formula & case & method & remark & ¹⁷O quadrupolar coupling constant C_Q [MHz] & asymmetry parameter of the nuclear quadrupole interaction \\
\hline
amorphous InGaZnO$_4$ & O atom (neighbours Ga at 1.81 Å (which has 4 O), Zn at 1.86 Å (3 O), Zn at 2.03 Å (4 O); 3.14 Å from the defect) at an O vacancy (charge 0; the missing O was bonded to 1 In, 1 Ga and 1 Zn; nearest metals In at 1.6 Å, Ga at 1.7 Å, Zn at 2.2 Å, Zn at 3.0 Å and Ga at 3.6 Å) & HSE06 on r2SCAN geometries & such values missed their lab check; a learned potential made the glass & 4.68 & 0.64 \\